Computed values

DFT (r2SCAN) run on cubic Y3GaN (110) surface (Pm-3m, No. 221) finished: work function φ = 2.7 eV
r2SCAN+rVV10 run on orthorhombic Y2Se3 (102) surface (Fddd, No. 70) finished: surface formation energy = 0.7 J/m2
r2SCAN+rVV10 run on rhombohedral Nb3Mo3AlSn (R3, No. 146) finished: total magnetic moment per atom = 0.0 μB per atom
DFT (r2SCAN) run on cubic Co4Ga3Ge (110) surface (Im-3m, No. 229) finished: surface formation energy = 1.4 J/m2
DFT (r2SCAN) run on tetragonal CuBe2GaS4 (110) surface (I-42m, No. 121) finished: surface formation energy = 0.6 J/m2
hybrid DFT (HSE06) run on orthorhombic BaLu2Te4 (Pnma, No. 62) finished: calculated electronic band gap = 1.3 eV
the Bethe-Salpeter equation for an X-ray absorption spectrum (on r2SCAN's bands) run on CeMgSbN (P4/nmm) finished: BSE-calculated cross-section σ at the first peak of the nitrogen K-edge NEXAFS spectrum = 2.46 Mb
r2SCAN+U run on monoclinic Ti2VO5 (10-1) surface (C2/c, No. 15) finished: surface formation energy = 1.3 J/m2
DFT (r2SCAN) run on monoclinic Hf4CuSi4 (001) surface (C2/m, No. 12) finished: surface formation energy = 2.0 J/m2
r2SCAN with independent particles and HSE06's gap, at 589 nm run on rhombohedral BaGa2Sb2O7 (R32, No. 155), gap: HSE06, wavelength: 589, thickness: 500 finished: n at 589 nm (for ħω < direct Eg) = 1.87, birefringence at 589 nm (if below the direct band gap) = 0.094
DFT (r2SCAN) run on orthorhombic Hf3ZnN (Cmcm, No. 63) finished: B0 = 162 GPa
DFT (r2SCAN) run on orthorhombic La4AuTe3 (Cmmm, No. 65) finished: crystal density = 7.04 g cm⁻³, E_compound − E_competing phases = 15 meV/atom, cohesive energy per atom = 4.83 eV atom⁻¹, DOS at EF = 0.70 per eV per atom
r2SCAN+rVV10 run on orthorhombic Bi3SiS6 (110) surface (Cmc2_1, No. 36) finished: VBM depth below vacuum = 5.4 eV
r2SCAN+rVV10 run on Sr4BiI5 (C2/m) finished: B0 = 17 GPa
DFT (r2SCAN) run on double perovskite Sr2InTaO6 finished: crystal density = 7.01 g cm⁻³, E_compound − E_competing phases = -42 meV/atom, cohesive energy per atom = 6.08 eV atom⁻¹
r2SCAN+rVV10 run on spinel CuIr2S4 finished: E_f = -0.5 eV atom⁻¹